DFT results

According to r²SCAN+rVV10, Ta3SeI4Br3 in P3m1 has a lowest directional κ_L at 300 K (r2SCAN, phonon BTE) of 1.01 W/m-K, an off-diagonal fraction κ_OD/κ_L at 300 K (BTE, r2SCAN) of 2 %, a mean phonon Γ/ω (r2SCAN+vdW, 300 K) of 0.8 %, a ratio of the largest to the smallest principal lattice thermal conductivity at 300 K in r2SCAN with van der Waals interactions of 4.3, a r2SCAN BTE mean free path Λ_50 at 50% thermal conductivity accumulation at 300 K of 61.8 nm and an average LTC at 300 K excluding isotope scattering, from r2SCAN Boltzmann transport calculations of 3.21 W/m-K.

At the r²SCAN+D4 level, La2GeI2 in R-3m shows a lowest directional κ_L at 300 K (r2SCAN, phonon BTE) of 0.62 W/m-K, an off-diagonal fraction κ_OD/κ_L at 300 K (BTE, r2SCAN) of 2 %, a mean phonon Γ/ω (r2SCAN+vdW, 300 K) of 1.2 %, a ratio of the largest to the smallest principal lattice thermal conductivity at 300 K in r2SCAN with van der Waals interactions of 7.5, a r2SCAN BTE mean free path Λ_50 at 50% thermal conductivity accumulation at 300 K of 39.3 nm and an average LTC at 300 K excluding isotope scattering, from r2SCAN Boltzmann transport calculations of 3.32 W/m-K.

At the r²SCAN+D4 level, LuBiTe3 in R3m shows a lowest directional κ_L at 300 K (r2SCAN, phonon BTE) of 0.77 W/m-K, a mean phonon Γ/ω at 300 K (r2SCAN BTE) of 1.6 %, a ratio of the largest to the smallest principal lattice thermal conductivity at 300 K in r2SCAN with van der Waals interactions of 3.6, a r2SCAN BTE mean free path Λ_50 at 50% thermal conductivity accumulation at 300 K of 46.7 nm, an average LTC at 300 K excluding isotope scattering, from r2SCAN Boltzmann transport calculations of 2.12 W/m-K and a largest principal value of the lattice thermal conductivity tensor at 300 K from r²SCAN with van der Waals interactions of 2.8 W/m-K.

At the r²SCAN+rVV10 level, SrMg2Sb2 in P-3m1 shows a lowest directional κ_L at 300 K (r2SCAN, phonon BTE) of 7.79 W/m-K, an off-diagonal fraction κ_OD/κ_L at 300 K (BTE, r2SCAN) of 1 %, a max/min LTC anisotropy at 300 K (DFT-r2SCAN + BTE) of 1.06, a r2SCAN BTE mean free path Λ_50 at 50% thermal conductivity accumulation at 300 K of 45.6 nm, an average LTC at 300 K excluding isotope scattering, from r2SCAN Boltzmann transport calculations of 8.26 W/m-K and a four-phonon contribution to the total scattering rate of heat-carrying phonons at 300 K (BTE, r2SCAN) of 11 %.

According to r²SCAN+rVV10, YbBr2 in Pbcn has a lowest directional κ_L at 300 K (r2SCAN, phonon BTE) of 0.75 W/m-K, a wave-like tunneling fraction of the lattice thermal conductivity at 300 K from r2SCAN with van der Waals corrections of 15 %, a mean phonon Γ/ω (r2SCAN+vdW, 300 K) of 3.9 %, a max/min LTC anisotropy at 300 K (DFT-r2SCAN + BTE) of 1.18, a r2SCAN BTE mean free path Λ_50 at 50% thermal conductivity accumulation at 300 K of 15.4 nm and an average LTC at 300 K excluding isotope scattering, from r2SCAN Boltzmann transport calculations of 0.82 W/m-K.

At the r²SCAN+rVV10 level, GaAlSb2 in R3m shows a lowest directional κ_L at 300 K (r2SCAN, phonon BTE) of 37.73 W/m-K, a mean phonon Γ/ω at 300 K (r2SCAN BTE) of 0.4 %, a max/min LTC anisotropy at 300 K (DFT-r2SCAN + BTE) of 1.09, a r2SCAN BTE mean free path Λ_50 at 50% thermal conductivity accumulation at 300 K of 817.3 nm, an average LTC at 300 K excluding isotope scattering, from r2SCAN Boltzmann transport calculations of 40.93 W/m-K and a largest eigenvalue of κ_lat (r2SCAN, phonon BTE, T = 300 K) of 41.22 W/m-K.